Calculated properties

## rhombohedral CaSn3Br8 (R-3m, #166)
r²SCAN+rVV10 results
avg. Bader vol. (Ca): 13.8 Å^3
avg. Bader vol. (Sn): 23.6 Å^3
avg. Bader vol. (Br): 39.1 Å^3

## triclinic CrSn2V3(PO4)6 (P1, #1)
r²SCAN+U results
avg. Bader vol. (Cr): 7.7 Å^3
avg. Bader vol. (Sn): 23.0 Å^3
avg. Bader vol. (V): 7.2 Å^3
avg. Bader vol. (P): 2.8 Å^3
avg. Bader vol. (O): 15.2 Å^3

## triclinic LiLa2VO6 (P-1, #2)
r2SCAN meta-GGA results
avg. Bader vol. (Li): 3.0 Å^3
avg. Bader vol. (La): 18.7 Å^3
avg. Bader vol. (V): 7.3 Å^3
avg. Bader vol. (O): 15.3 Å^3

## triclinic C12H16CoN6O2S2 (P-1, #2)
r²SCAN+rVV10 results
avg. Bader vol. (Co): 8.9 Å^3
avg. Bader vol. (C): 9.6 Å^3
avg. Bader vol. (O): 17.4 Å^3
avg. Bader vol. (N): 15.3 Å^3
avg. Bader vol. (H): 5.3 Å^3
avg. Bader vol. (S): 30.7 Å^3

## tetragonal BaV7O9 (P4/mmm, #123)
r²SCAN+U results
avg. Bader vol. (Ba): 21.0 Å^3
avg. Bader vol. (V): 9.8 Å^3
avg. Bader vol. (O): 11.4 Å^3

## C1b MnPtSb
r2SCAN meta-GGA results
avg. Bader vol. (Mn): 12.9 Å^3
avg. Bader vol. (Pt): 23.9 Å^3
avg. Bader vol. (Sb): 23.1 Å^3

## rhombohedral Pt2CuGe4 (R-3m, #166)
r2SCAN meta-GGA results
avg. Bader vol. (Pt): 21.1 Å^3
avg. Bader vol. (Cu): 13.0 Å^3
avg. Bader vol. (Ge): 16.3 Å^3

## Ti5S8 (C2/m)
r2SCAN meta-GGA results
avg. Bader vol. (Ti): 9.1 Å^3
avg. Bader vol. (S): 23.8 Å^3

## Y10Ga3Sb3 (P-62m)
r2SCAN meta-GGA results
avg. Bader vol. (Y): 19.8 Å^3
avg. Bader vol. (Ga): 36.7 Å^3
avg. Bader vol. (Sb): 40.2 Å^3

## tetragonal VAgAl2 (P4/mmm, #123)
r2SCAN meta-GGA results
avg. Bader vol. (V): 13.3 Å^3
avg. Bader vol. (Ag): 19.4 Å^3
avg. Bader vol. (Al): 14.1 Å^3

## monoclinic KHf2Te4 (C2/m, #12)
r²SCAN+rVV10 results
avg. Bader vol. (K): 23.3 Å^3
avg. Bader vol. (Hf): 15.2 Å^3
avg. Bader vol. (Te): 43.8 Å^3

## trigonal Nb3TeBr3Cl4 (P3m1, #156)
r²SCAN+rVV10 results
avg. Bader vol. (Nb): 14.0 Å^3
avg. Bader vol. (Te): 33.9 Å^3
avg. Bader vol. (Br): 31.9 Å^3
avg. Bader vol. (Cl): 27.9 Å^3

## monoclinic AgIrCl6 (C2, #5)
r²SCAN+rVV10 results
avg. Bader vol. (Ag): 16.3 Å^3
avg. Bader vol. (Ir): 13.8 Å^3
avg. Bader vol. (Cl): 26.4 Å^3

## tetragonal Ni2PtSn (P4/mmm, #123)
r2SCAN meta-GGA results
avg. Bader vol. (Ni): 11.4 Å^3
avg. Bader vol. (Pt): 18.3 Å^3
avg. Bader vol. (Sn): 14.4 Å^3

## Na4Rh3IrS8 (R-3m)
r2SCAN meta-GGA results
avg. Bader vol. (Na): 9.0 Å^3
avg. Bader vol. (Rh): 14.5 Å^3
avg. Bader vol. (Ir): 16.2 Å^3
avg. Bader vol. (S): 23.4 Å^3

## monoclinic Rb3LaPu2S6 (C2/m, #12)
r²SCAN+rVV10 results
avg. Bader vol. (Rb): 28.1 Å^3
avg. Bader vol. (La): 21.4 Å^3
avg. Bader vol. (Pu): 21.0 Å^3
avg. Bader vol. (S): 33.5 Å^3

## cubic PdPtAuBi (F-43m, #216)
r2SCAN meta-GGA results
avg. Bader vol. (Pd): 16.6 Å^3
avg. Bader vol. (Pt): 19.4 Å^3
avg. Bader vol. (Au): 18.8 Å^3
avg. Bader vol. (Bi): 18.8 Å^3

## monoclinic Ti2Cr4Al3C3 (C2/c, #15)
r2SCAN meta-GGA results
avg. Bader vol. (Ti): 9.7 Å^3
avg. Bader vol. (Cr): 11.2 Å^3
avg. Bader vol. (Al): 16.2 Å^3
avg. Bader vol. (C): 10.4 Å^3

## cubic CoCu7 (Fm-3m, #225)
r2SCAN meta-GGA results
avg. Bader vol. (Co): 11.5 Å^3
avg. Bader vol. (Cu): 11.5 Å^3

## orthorhombic CsScF4 (Cmcm, #63)
r2SCAN meta-GGA results
avg. Bader vol. (Cs): 35.6 Å^3
avg. Bader vol. (Sc): 8.2 Å^3
avg. Bader vol. (F): 16.8 Å^3

## tetragonal Y3HfRu4 (P4/mmm, #123)
r2SCAN meta-GGA results
avg. Bader vol. (Y): 14.2 Å^3
avg. Bader vol. (Hf): 13.4 Å^3
avg. Bader vol. (Ru): 23.6 Å^3

## triclinic BaNiScS3 (P-1, #2)
r2SCAN meta-GGA results
avg. Bader vol. (Ba): 26.0 Å^3
avg. Bader vol. (Ni): 12.2 Å^3
avg. Bader vol. (Sc): 10.2 Å^3
avg. Bader vol. (S): 28.0 Å^3

## hexagonal Hf4Ga3 (P6/mmm, #191)
r2SCAN meta-GGA results
avg. Bader vol. (Hf): 18.0 Å^3
avg. Bader vol. (Ga): 19.0 Å^3

## cubic La3MgC (Pm-3m, #221)
r2SCAN meta-GGA results
avg. Bader vol. (La): 29.5 Å^3
avg. Bader vol. (Mg): 41.3 Å^3
avg. Bader vol. (C): 19.2 Å^3

## tetragonal Mg2AgGa5 (I4/mmm, #139)
r2SCAN meta-GGA results
avg. Bader vol. (Mg): 6.7 Å^3
avg. Bader vol. (Ag): 21.9 Å^3
avg. Bader vol. (Ga): 22.4 Å^3

## TlHgUCl6 (P-31c)
r²SCAN+rVV10 results
avg. Bader vol. (Tl): 35.3 Å^3
avg. Bader vol. (Hg): 40.2 Å^3
avg. Bader vol. (U): 17.5 Å^3
avg. Bader vol. (Cl): 33.3 Å^3

## tetragonal LaAu2ZnGe (I-4m2, #119)
r2SCAN meta-GGA results
avg. Bader vol. (La): 22.7 Å^3
avg. Bader vol. (Au): 24.9 Å^3
avg. Bader vol. (Zn): 14.4 Å^3
avg. Bader vol. (Ge): 18.0 Å^3

## Li4CoH6 (P4/mnc)
r2SCAN meta-GGA results
avg. Bader vol. (Li): 3.6 Å^3
avg. Bader vol. (Co): 11.8 Å^3
avg. Bader vol. (H): 10.8 Å^3

## triclinic Mg2CrWO6 (P1, #1)
r²SCAN+U results
avg. Bader vol. (Mg): 4.7 Å^3
avg. Bader vol. (Cr): 7.8 Å^3
avg. Bader vol. (W): 9.6 Å^3
avg. Bader vol. (O): 12.8 Å^3

## tetragonal HoVO4 (I41/a, #88)
r2SCAN meta-GGA results
avg. Bader vol. (Ho): 12.4 Å^3
avg. Bader vol. (V): 6.8 Å^3
avg. Bader vol. (O): 12.6 Å^3

## Pd3Bi (Pmma)
r2SCAN meta-GGA results
avg. Bader vol. (Pd): 16.7 Å^3
avg. Bader vol. (Bi): 19.1 Å^3

## SrIrInGa (R3m)
r2SCAN meta-GGA results
avg. Bader vol. (Sr): 20.7 Å^3
avg. Bader vol. (Ir): 29.8 Å^3
avg. Bader vol. (In): 28.1 Å^3
avg. Bader vol. (Ga): 18.4 Å^3